Calculated properties

r2SCAN+D3(BJ) gives BClBrI (space group P2_1/m, No. 11) (remark: doubtful) a harmonic mean of the directional hole effective masses of 2.659 mₑ.
r2SCAN gives RbCsSc2S4 (space group P-6m2, No. 187) a harmonic mean of the directional hole effective masses of 0.658 mₑ.
PBEsol predicts that Ir4Bi4SeS3 (space group R3, No. 146) has a harmonic mean of the directional hole effective masses of 0.376 mₑ, a Voigt–Reuss–Hill shear modulus of 77.03 GPa, an E_VRH of 195.9 GPa, a maximum phonon frequency at Γ (simulation cell) of 319.9 cm⁻¹, an energy of mixing ΔE_mix (reference states: IrBiSe and IrBiS, both in space group P213) of 7.865 meV atom⁻¹ and a Poisson's ratio (Hill) of 0.272.
r2SCAN predicts that KICl (space group Cm, No. 8) (remark: doubtful) has a harmonic mean of the directional hole effective masses of 1.400 mₑ.
PBEsol gives Cd2Zn3S3Se2 (space group Imm2, No. 44) a harmonic mean of the directional hole effective masses of 0.287 mₑ, a Voigt–Reuss–Hill shear modulus of 24.31 GPa, an E_VRH of 64.97 GPa, a Poisson's ratio (Hill) of 0.336 and a longitudinal wave velocity of the polycrystalline aggregate of 4.450 km s⁻¹.
LDA+U predicts that CdSnSeO6 (space group P312, No. 149) has a harmonic mean of the directional hole effective masses of 1.237 mₑ, a Voigt–Reuss–Hill shear modulus of 53.82 GPa, an E_VRH of 143.1 GPa, an elastic stiffness c11 of 292.9 GPa and an elastic stiffness c12 of 155.1 GPa.
LDA predicts that Sn2AlNbO6 (space group Pmm2, No. 25) has a harmonic mean of the directional hole effective masses of 0.471 mₑ.
r2SCAN+D3(BJ)-ATM gives HgBe2S2Se (space group R3m) a harmonic mean of the directional hole effective masses of 0.382 mₑ.
r2SCAN gives Zn5Se2Te3 (space group R3m, No. 160) a harmonic mean of the directional hole effective masses of 0.274 mₑ.
r2SCAN+D3(BJ)-ATM predicts that KGaO2 (space group P63/mmc) (remark: doubtful) has a harmonic mean of the directional hole effective masses of 1.539 mₑ.
LDA gives LiHfIrGe (space group F-43m, No. 216) a harmonic mean of the directional hole effective masses of 0.615 mₑ, a Voigt–Reuss–Hill shear modulus of 78.77 GPa, an E_VRH of 205.9 GPa, an elastic stiffness c11 of 238.4 GPa and an elastic stiffness c12 of 147.6 GPa.
r2SCAN gives PbGe4SeTe4 (space group I4/mmm) a harmonic mean of the directional hole effective masses of 0.045 mₑ.
LDA gives Ca3S2BrCl (space group Cm, No. 8) (remark: doubtful) a harmonic mean of the directional hole effective masses of 1.077 mₑ.
HISS predicts that AuCuF6 (space group R-3, No. 148) (remark: doubtful) has a harmonic mean of the directional hole effective masses of 0.467 mₑ.
PBEsol gives Cs2MgPbCl6 (space group Fm-3m, No. 225) a harmonic mean of the directional hole effective masses of 1.431 mₑ, a Voigt–Reuss–Hill shear modulus of 13.61 GPa, an E_VRH of 35.47 GPa, an elastic stiffness c11 of 60.62 GPa and an elastic stiffness c12 of 14.73 GPa.
N12 predicts that RhInBr6 (space group C2, No. 5) (remark: doubtful) has a harmonic mean of the directional hole effective masses of 2.210 mₑ.
PBEsol gives AgCd2GaTe4 (space group I-42m, No. 121) a harmonic mean of the directional hole effective masses of 0.130 mₑ, a Voigt–Reuss–Hill shear modulus of 15.82 GPa, an E_VRH of 42.47 GPa, an elastic stiffness c11 of 58.27 GPa and an elastic stiffness c12 of 38.11 GPa.
PBEsol predicts that BeCdZn2S4 (space group Amm2) has a harmonic mean of the directional hole effective masses of 0.464 mₑ, a Voigt–Reuss–Hill shear modulus of 30.54 GPa, an E_VRH of 80.59 GPa, a Poisson's ratio (Hill) of 0.319 and a longitudinal wave velocity of the polycrystalline aggregate of 5.290 km s⁻¹.
PBEsol predicts that CdZn4S2Se3 (space group R3m) has a harmonic mean of the directional hole effective masses of 0.255 mₑ, a Voigt–Reuss–Hill shear modulus of 26.54 GPa, an E_VRH of 70.24 GPa, an elastic stiffness c11 of 107.2 GPa and an elastic stiffness c12 of 47.08 GPa.
r2SCAN predicts that Cs2AgTaSe4 (space group Fddd) has a harmonic mean of the directional hole effective masses of 1.432 mₑ, a Voigt–Reuss–Hill shear modulus of 6.78 GPa, an E_VRH of 17.63 GPa, a maximum phonon frequency at Γ (simulation cell) of 282.3 cm⁻¹, a Poisson's ratio (Hill) of 0.300 and a longitudinal wave velocity of the polycrystalline aggregate of 2.184 km s⁻¹.
r2SCAN+D3(BJ) gives BeMg3O4 (space group I-42m, No. 121) (remark: doubtful) a harmonic mean of the directional hole effective masses of 1.163 mₑ.
r2SCAN predicts that Ca2AlBiO6 (space group I4/m, No. 87) (remark: doubtful) has a harmonic mean of the directional hole effective masses of 1.758 mₑ.
BEEF-vdW predicts that BeCu2Br4 (space group I-42m, No. 121) has a harmonic mean of the directional hole effective masses of 1.501 mₑ.
PBEsol gives SrCaSn4Se6 (space group C2/m) a harmonic mean of the directional hole effective masses of 0.128 mₑ, a Voigt–Reuss–Hill shear modulus of 27.17 GPa, an E_VRH of 69.37 GPa, a maximum phonon frequency at Γ (simulation cell) of 192.2 cm⁻¹, an energy of mixing ΔE_mix (reference states: CaSn2Se3 and SrSn2Se3, both in space group Immm) of -0.690 meV atom⁻¹ and a Poisson's ratio (Hill) of 0.277.
vdW-DF3-opt1 predicts that BiAsOS2 (space group Ima2, No. 46) has a harmonic mean of the directional hole effective masses of 0.736 mₑ.
LDA predicts that Na2TeBr4I2 (space group C2/m, No. 12) has a harmonic mean of the directional hole effective masses of 2.367 mₑ.
HSE06+D3(BJ) gives Bi2S2Te (space group C2/m) (remark: doubtful) a harmonic mean of the directional hole effective masses of 0.583 mₑ.
mBEEF predicts that Mg4InGaBi2N8 (space group Pm, No. 6) has a harmonic mean of the directional hole effective masses of 0.439 mₑ.
PBEsol predicts that Sn5Pb3O12 (space group P1) (remark: doubtful) has a harmonic mean of the directional hole effective masses of 1.421 mₑ.
LDA predicts that Mg2SiTe4 (space group I-42m, No. 121) (remark: doubtful) has a harmonic mean of the directional hole effective masses of 0.747 mₑ.
r2SCAN+D4 predicts that AlSbSiSe (space group P3m1, No. 156) has a harmonic mean of the directional hole effective masses of 0.395 mₑ.
revTPSS gives Ga2BP3 (space group P3m1, No. 156) a harmonic mean of the directional hole effective masses of 0.247 mₑ.